Computed values

According to HSE06 on r²SCAN geometries, GaSb in F4̄3m, No. 216 ([100] tensile deformation with full transverse and shear relaxation) (remark: on a coarse k-mesh that may miss the band edges) has a bandgap at the r2SCAN peak stress of 0.00 eV.